First-principles data

Cd5SeTe4 (space group R3m), -3% (0001) biaxial strain; PET-OMat-S (machine-learned potential); average volume per atom 33.7 Å³/atom